Computed values

| Formula | Case | Functional | Remark | Result |
|---|---|---|---|---|
| MoO2I2* + B* → MoO2I* + BI* on Mo(110) predosed to 23.2 B per nm² | slab area 1.12 × 10⁻¹⁴ cm² per cell | harmonic transition-state theory on rev-vdW-DF2 | this method missed its lab check on clean surfaces' barriers; the path may rise further; only an estimate, as no saddle converged; may be too fast, as any rise to the separated fragments isn't counted | log10 of the forward rate constant in s⁻¹ at 200 °C, per site at unit coverages 4.7; log10 of the forward rate constant in s⁻¹ at 300 °C, per site at unit coverages 6.0; log10 of the forward rate constant in s⁻¹ at 400 °C, per site at unit coverages 7.0 |
| SiH3Cl(ads) → SiH3(ads) + Cl(ads) on WSi2(112) (tetragonal, Si termination, O precoverage 12.9 nm⁻²) | slab area 1.24 × 10⁻¹⁴ cm² per cell | harmonic transition-state theory on r2SCAN+rVV10//rev-vdW-DF2 | the same calculation in rev-vdW-DF2 missed its lab check on clean surfaces' barriers; the surface itself rearranges; it may split as it lands; may include a further rebuilding of the surface | log10(k1/s⁻¹), forward step, T = 200 °C -4.9; log10(k1/s⁻¹), forward step, T = 300 °C -2.0; log10(k1/s⁻¹), forward step, T = 400 °C 0.1 |
| Hf(NH2)F3(a) → HfF3(a) + NH2(a), HfN(100), Hf/N termination | - | harmonic transition-state theory on optB88-vdW//rev-vdW-DF2 | the same calculation in rev-vdW-DF2 missed its lab check on barriers | log10(k1/s⁻¹), forward step, T = 200 °C 1.4; log10(k1/s⁻¹), forward step, T = 300 °C 3.5; log10(k1/s⁻¹), forward step, T = 400 °C 5.0; log10 of the reverse rate constant in s⁻¹ at 300 °C, per site at unit coverages 10.6 |
| reaction Al(CH3CH(CH2)CH3)* → Al* + CH3CH(CH2)CH3* on Al/Cu-terminated θ-CuAl2(101) | - | harmonic transition-state theory on rev-vdW-DF2 | this method missed its lab check on barriers | log10(k1/s⁻¹), forward step, T = 200 °C 4.5; log10(k1/s⁻¹), forward step, T = 300 °C 5.9; log10(k1/s⁻¹), forward step, T = 400 °C 6.9; log10 of the reverse rate constant in s⁻¹ at 300 °C, per site at unit coverages 6.6 |
| SiClN(CH3)2* → N(CH3)2* + SiCl* step on the ScSi(010) slab with Sc and Si in its terminating layer (bulk axis order c < a < b) | - | harmonic transition-state theory on rev-vdW-DF2 | this method missed its lab check on barriers; further bonds break past the saddle | log10(k1/s⁻¹), forward step, T = 200 °C 6.6; log10(k1/s⁻¹), forward step, T = 300 °C 7.7; log10(k1/s⁻¹), forward step, T = 400 °C 8.5 |
| dissociation of adsorbed cyclo[CH2CH2CH2CH2CH2] into adsorbed cyclo[CH2CH2CH2CH2CH] and adsorbed H on the Al/Cu-terminated η2-CuAl(001) slab (axis convention b < c < a) | - | harmonic transition-state theory on RPBE//rev-vdW-DF2 | the reactant is unbound in this method, so this means little | log10(k1/s⁻¹), forward step, T = 200 °C -2.2; log10(k1/s⁻¹), forward step, T = 300 °C 0.3; log10(k1/s⁻¹), forward step, T = 400 °C 2.0 |
| the reaction H2* → 2 H* on Si-terminated MnP-type RhSi(011) (axes b < a < c) precovered with 12.6 Si per nm² | 1.58 nm² cell | harmonic transition-state theory on RPBE//rev-vdW-DF2 | the search may have missed a lower arrangement of the layer | log10(k1/s⁻¹), forward step, T = 200 °C 2.5; log10(k1/s⁻¹), forward step, T = 300 °C 3.6; log10(k1/s⁻¹), forward step, T = 400 °C 4.4; log10 of the reverse rate constant in s⁻¹ at 300 °C, per site at unit coverages 2.3; log10 of the reactive sticking coefficient at 300 °C -8.1 |
| dissociation of adsorbed O2 into 2 adsorbed O atoms on Rh(211) at an O precoverage of 7.5 nm⁻² | slab area 1.07 × 10⁻¹⁴ cm² per cell | harmonic transition-state theory on rev-vdW-DF2 | this method missed its lab check on clean surfaces' barriers; an adsorbed state may be short-lived; the layer rearranges into a higher form than its reference, and a lower one may exist; no saddle, as the path falls straight to the products | log10(k1/s⁻¹), forward step, T = 200 °C 12.1; log10(k1/s⁻¹), forward step, T = 300 °C 12.1; log10(k1/s⁻¹), forward step, T = 400 °C 12.2 |
| bond scission in Si3H8* to give SiH3SiH2* and SiH3* on Si-terminated CoSi2(111) with a pre-existing Co adlayer of 5.4 atoms per nm² | slab area 1.12 × 10⁻¹⁴ cm² per cell | harmonic transition-state theory on r2SCAN+rVV10//rev-vdW-DF2 | the same calculation in rev-vdW-DF2 missed its lab check on clean surfaces' barriers; may include the slab's own magnetism; a pose with a barely broken bond is lower; an adsorbed state may be short-lived; it may split as it lands; the program warned about an electronic state; the path may rise further; only an estimate, as no saddle converged | log10(k1/s⁻¹), forward step, T = 200 °C 9.7; log10(k1/s⁻¹), forward step, T = 300 °C 10.3; log10(k1/s⁻¹), forward step, T = 400 °C 10.7 |
| the reaction Ti(CH3CH(CH3)O)4* → Ti(CH3CH(CH3)O)3(CH3C(CH3)O)* + H* on Si/Ti-terminated C54-TiSi2(131) (axes a < b < c) | - | harmonic transition-state theory on rev-vdW-DF2 | this method missed its lab check on barriers | log10(k1/s⁻¹), forward step, T = 200 °C 1.1; log10(k1/s⁻¹), forward step, T = 300 °C 3.1; log10(k1/s⁻¹), forward step, T = 400 °C 4.6; log10 of the reverse rate constant in s⁻¹ at 300 °C, per site at unit coverages 5.2; log10 of the reactive sticking coefficient at 300 °C 0.0 |
| surface reaction CH3C(O)CHC(CH2)O* → CH3C(O)CHCCH2* + O* over IrSi(011), Si-terminated, axes b < a < c, with a preadsorbed Si density of 15.3 per nm² | slab area 1.57 × 10⁻¹⁴ cm² per cell | harmonic transition-state theory on optB88-vdW//rev-vdW-DF2 | the same calculation in rev-vdW-DF2 missed its lab check on clean surfaces' barriers; the surface itself rearranges; an adsorbed state may be short-lived; the barrier may be too high, as the path starts above the reactants' lowest state; the layer is metastable | log10(k1/s⁻¹), forward step, T = 200 °C 2.2; log10(k1/s⁻¹), forward step, T = 300 °C 4.2; log10(k1/s⁻¹), forward step, T = 400 °C 5.6 |
| reaction Ru(dmbd)(CO)3* → Ru(dmbd)(CO)2* + CO* on Ru(10-15) precovered with 1.2 dmbd per nm² | 1.69 nm² cell, dmbd: 2,3-dimethylbutadiene | harmonic transition-state theory on optB88-vdW//rev-vdW-DF2 | the same calculation in rev-vdW-DF2 missed its lab check on clean surfaces' barriers; an adsorbed state may be short-lived; only an estimate, as no saddle converged; may be too fast, as any rise to the separated fragments isn't counted | log10(k1/s⁻¹), forward step, T = 200 °C 8.5; log10(k1/s⁻¹), forward step, T = 300 °C 9.0; log10(k1/s⁻¹), forward step, T = 400 °C 9.4 |
| the reaction BH2N(C(CH3)(NCH(CH3)2))(CH(CH3)2)* → BHN(C(CH3)(NCH(CH3)2))(CH(CH3)2)* + H* on Co(0001) | - | harmonic transition-state theory on optB88-vdW//rev-vdW-DF2 | the same calculation in rev-vdW-DF2 missed its lab check on barriers; a lower, chelated state may have been missed | log10(k1/s⁻¹), forward step, T = 200 °C 8.0; log10(k1/s⁻¹), forward step, T = 300 °C 8.8; log10(k1/s⁻¹), forward step, T = 400 °C 9.3 |
| transfer of one iodine atom from AlI3* to the surface, leaving AlI2*, on CoAl(110) (Al/Co-terminated, 3.3 preadsorbed PF3/nm²) | slab area 0.91 × 10⁻¹⁴ cm² per cell | harmonic transition-state theory on RPBE//rev-vdW-DF2 | an adsorbed state may be short-lived; the layer rearranges into a higher form than its reference, and a lower one may exist; may be too fast, as any rise to the separated fragments isn't counted | log10(k1/s⁻¹), forward step, T = 200 °C 6.1; log10(k1/s⁻¹), forward step, T = 300 °C 7.2; log10(k1/s⁻¹), forward step, T = 400 °C 7.9 |
| the reaction CH3CH* → CH3* + CH* on Ir(100) | - | harmonic transition-state theory on RPBE//rev-vdW-DF2 | - | log10(k1/s⁻¹), forward step, T = 200 °C 0.1; log10(k1/s⁻¹), forward step, T = 300 °C 2.3; log10(k1/s⁻¹), forward step, T = 400 °C 3.9; log10 of the reverse rate constant in s⁻¹ at 300 °C, per site at unit coverages -1.5 |
| RuH2(PF3)4* scission to RuH(PF3)4* + H* on Al-terminated RuAl (100) precovered by 13.6 H nm⁻² | slab area 1.61 × 10⁻¹⁴ cm² per cell | harmonic transition-state theory on RPBE//rev-vdW-DF2 | an adsorbed state may be short-lived; it may split as it lands; only an estimate, as no saddle converged; may be too fast, as any rise to the separated fragments isn't counted | log10(k1/s⁻¹), forward step, T = 200 °C 11.6; log10(k1/s⁻¹), forward step, T = 300 °C 11.8; log10(k1/s⁻¹), forward step, T = 400 °C 11.9 |
| the reaction Al(CH3)2* → Al(CH3)* + CH3* on Al-terminated NiAl(100) | - | harmonic transition-state theory on optB88-vdW//rev-vdW-DF2 | the same calculation in rev-vdW-DF2 missed its lab check on barriers | log10(k1/s⁻¹), forward step, T = 200 °C 12.4; log10(k1/s⁻¹), forward step, T = 300 °C 12.4; log10(k1/s⁻¹), forward step, T = 400 °C 12.4; log10 of the reverse rate constant in s⁻¹ at 300 °C, per site at unit coverages 3.8 |
| the reaction AlH(CH3)Cl* → Al(CH3)Cl* + H* on Al-terminated Ni2Al3(10-11) | - | harmonic transition-state theory on rev-vdW-DF2 | this method missed its lab check on barriers | log10(k1/s⁻¹), forward step, T = 200 °C 8.5; log10(k1/s⁻¹), forward step, T = 300 °C 9.3; log10(k1/s⁻¹), forward step, T = 400 °C 9.9; log10 of the reverse rate constant in s⁻¹ at 300 °C, per site at unit coverages 10.9; log10 of the reactive sticking coefficient at 300 °C 0.0 |
| the reaction SiH2Cl2* → SiH2Cl* + Cl* on Si-terminated Mo3Si(110) precovered with 8.9 Cl per nm² | 1.35 nm² cell | harmonic transition-state theory on rev-vdW-DF2 | this method missed its lab check on clean surfaces' barriers; it may split as it lands; the layer rearranges into a higher form than its reference, and a lower one may exist; DFT didn't follow the whole path | log10(k1/s⁻¹), forward step, T = 200 °C -20.3; log10(k1/s⁻¹), forward step, T = 300 °C -14.8; log10(k1/s⁻¹), forward step, T = 400 °C -11.0 |
| the reaction Ni(CH3N(CH3)CH2CHN(CH3)CH3)Cl2* → NiCl2* + CH3N(CH3)CH2CHN(CH3)CH3* on Ni/Si-terminated NiSi(010) (axes b < a < c) | - | harmonic transition-state theory on rev-vdW-DF2 | this method missed its lab check on barriers; further bonds break past the saddle | log10(k1/s⁻¹), forward step, T = 200 °C 11.9; log10(k1/s⁻¹), forward step, T = 300 °C 12.1; log10(k1/s⁻¹), forward step, T = 400 °C 12.2; log10 of the reverse rate constant in s⁻¹ at 300 °C, per site at unit coverages 3.7 |
| the reaction TiO(CH3CH(CH3)O)* → TiO* + CH3CH(CH3)O* on N/Ti-terminated TiN(100) | - | harmonic transition-state theory on r2SCAN+rVV10//rev-vdW-DF2 | the same calculation in rev-vdW-DF2 missed its lab check on barriers | log10(k1/s⁻¹), forward step, T = 200 °C -7.9; log10(k1/s⁻¹), forward step, T = 300 °C -4.3; log10(k1/s⁻¹), forward step, T = 400 °C -1.7; log10 of the reverse rate constant in s⁻¹ at 300 °C, per site at unit coverages 8.7 |
| *HN(CH3)2 → *N(CH3)2 + *H on the Si/Ti-terminated Ti5Si3(0001) facet | - | harmonic transition-state theory on r2SCAN+rVV10//rev-vdW-DF2 | the same calculation in rev-vdW-DF2 missed its lab check on barriers; run without spin, with rev-vdW-DF2's change with spin added; the program warned about an electronic state | log10(k1/s⁻¹), forward step, T = 200 °C 6.8; log10(k1/s⁻¹), forward step, T = 300 °C 7.9; log10(k1/s⁻¹), forward step, T = 400 °C 8.7; log10 of the reverse rate constant in s⁻¹ at 300 °C, per site at unit coverages -7.7; log10 of the reactive sticking coefficient at 300 °C 0.0 |
| fragmentation of the Si(CH3)2(OC(CH3)(CHC(CH3)(O))) adsorbate into surface-bound Si(CH3)(OC(CH3)(CHC(CH3)(O))) and CH3 species on the platinum (111) surface | - | harmonic transition-state theory on r2SCAN+rVV10//rev-vdW-DF2 | the same calculation in rev-vdW-DF2 missed its lab check on barriers | log10(k1/s⁻¹), forward step, T = 200 °C 8.3; log10(k1/s⁻¹), forward step, T = 300 °C 9.0; log10(k1/s⁻¹), forward step, T = 400 °C 9.5; log10 of the reverse rate constant in s⁻¹ at 300 °C, per site at unit coverages 2.2 |
| reaction Al(CH3)2Cl* → Al(CH3)Cl* + CH3* on Al/Sc-terminated Al3Sc(111) precovered with 2.5 Me-amd per nm² | 2.03 nm² cell, Me-amd: N,N'-dimethylacetamidinate | harmonic transition-state theory on optB88-vdW//rev-vdW-DF2 | the same calculation in rev-vdW-DF2 missed its lab check on clean surfaces' barriers; the layer rearranges into a higher form than its reference, and a lower one may exist; may be too fast, as any rise to the separated fragments isn't counted | log10(k1/s⁻¹), forward step, T = 200 °C 3.9; log10(k1/s⁻¹), forward step, T = 300 °C 5.4; log10(k1/s⁻¹), forward step, T = 400 °C 6.4; log10 of the reactive uptake coefficient at 300 °C, excluding site blocking by the layer -1.2 |
| the reaction SiH2I2* → SiH2I* + I* on Si-terminated TaSi2(10-12) precovered with 6.5 I per nm² | 1.53 nm² cell | harmonic transition-state theory on RPBE//rev-vdW-DF2 | the surface itself rearranges; an adsorbed state may be short-lived; it may split as it lands; the barrier may be far too high, as the path may not begin at the reactant's lowest pose; the layer rearranges into a higher form than its reference, and a lower one may exist; the search may have missed a lower arrangement of the layer; the reactant is unbound in this method, so this means little | log10(k1/s⁻¹), forward step, T = 200 °C -24.9; log10(k1/s⁻¹), forward step, T = 300 °C -18.5; log10(k1/s⁻¹), forward step, T = 400 °C -13.9 |
| SiHCl3* → SiCl3* + H* on CoSi(100) (Co/Si-terminated) with 0.6 nm⁻² of preadsorbed 1,4-diisopropyl-1,4-diazabutadiene | 1.56 nm² cell, iPr-dad: 1,4-diisopropyl-1,4-diazabutadiene | harmonic transition-state theory on r2SCAN+rVV10//rev-vdW-DF2 | the same calculation in rev-vdW-DF2 missed its lab check on clean surfaces' barriers; the energy of spin polarization is rev-vdW-DF2's; the slab's lower magnetic state isn't used; may be too fast, as any rise to the separated fragments isn't counted | log10(k1/s⁻¹), forward step, T = 200 °C 10.4; log10(k1/s⁻¹), forward step, T = 300 °C 10.9; log10(k1/s⁻¹), forward step, T = 400 °C 11.3; log10 of the reactive uptake coefficient at 300 °C, excluding site blocking by the layer 0.0 |
| SiHCl3* → SiCl3* + H* reaction on Ni-precovered (22.9 Ni/nm²), Ni-terminated δ-Ni2Si(100) with axes b < a < c | slab area 1.05 × 10⁻¹⁴ cm² per cell | harmonic transition-state theory on RPBE//rev-vdW-DF2 | an adsorbed state may be short-lived; it may split as it lands; the saddle is mainly another motion than the bond's breaking; may be too fast, as any rise to the separated fragments isn't counted | log10(k1/s⁻¹), forward step, T = 200 °C 11.8; log10(k1/s⁻¹), forward step, T = 300 °C 11.9; log10(k1/s⁻¹), forward step, T = 400 °C 12.0 |
| the reaction Ru(CO)4* → Ru(CO)3* + CO* on Ru/Si-terminated CsCl-type RuSi(110) precovered with 6.2 CH3 per nm² | 0.97 nm² cell | harmonic transition-state theory on rev-vdW-DF2 | this method missed its lab check on clean surfaces' barriers; the surface itself rearranges; an adsorbed state may be short-lived; the layer rearranges into a higher form than its reference, and a lower one may exist; no saddle, as the path falls straight to the products; may be too fast, as any rise to the separated fragments isn't counted | log10(k1/s⁻¹), forward step, T = 200 °C 13.0; log10(k1/s⁻¹), forward step, T = 300 °C 13.0; log10(k1/s⁻¹), forward step, T = 400 °C 12.9 |
| the reaction CH2CHCHO* → CH2CHCO* + H* on Ni(111) | - | harmonic transition-state theory on r2SCAN+rVV10//rev-vdW-DF2 | the same calculation in rev-vdW-DF2 missed its lab check on barriers | log10(k1/s⁻¹), forward step, T = 200 °C 9.1; log10(k1/s⁻¹), forward step, T = 300 °C 9.8; log10(k1/s⁻¹), forward step, T = 400 °C 10.3; log10 of the reverse rate constant in s⁻¹ at 300 °C, per site at unit coverages 9.2; log10 of the reactive sticking coefficient at 300 °C 0.0 |
| MoSi2(112) surface reaction MoF6* → MoF5* + F* (tetragonal structure, Si-terminated slab, 7.3 at./nm² of preadsorbed F) | slab area 1.24 × 10⁻¹⁴ cm² per cell | harmonic transition-state theory on rev-vdW-DF2 | this method missed its lab check on clean surfaces' barriers; the surface itself rearranges; the layer rearranges into a higher form than its reference, and a lower one may exist; may include a further rebuilding of the surface; the saddle is mainly another motion than the bond's breaking; may be too fast, as any rise to the separated fragments isn't counted | log10(k1/s⁻¹), forward step, T = 200 °C 8.2; log10(k1/s⁻¹), forward step, T = 300 °C 8.9; log10(k1/s⁻¹), forward step, T = 400 °C 9.5 |